Calculated properties

α-SiO2 (quartz) (10-10) with 7.6 vicinal Si–OH per nm², etch step (*O)2Si(OH)2 + H2O(g) → (*O)Si(OH)3 + *OH (H2O breaking the Si-O back bond; once the site has reacted with 1 H2O), cell area 1.31 nm² by transition-state theory on HSE06-D3(BJ)//r2SCAN+rVV10 with a ωB97M-V cluster correction (remark: r2SCAN+rVV10 missed its lab check on barriers; a higher saddle may lie on the way) -> log10 of the rate of crossing the barrier in s⁻¹ (from the gas at 1 Torr, per free site, 25 °C) -18.7, log10 of the rate of crossing the barrier in s⁻¹ (from the gas at 1 Torr, per free site, 250 °C) -10.0, log10 of the rate of crossing the barrier in s⁻¹ (from the gas at 1 Torr, per free site, 600 °C) -5.3, log10 of the rate constant of crossing the barrier in s⁻¹ (from the adsorbed state, 25 °C) -17.4, log10 of the rate constant of crossing the barrier in s⁻¹ (from the adsorbed state, 250 °C) -4.7, log10 of the rate constant of crossing the barrier in s⁻¹ (from the adsorbed state, 600 °C) 2.0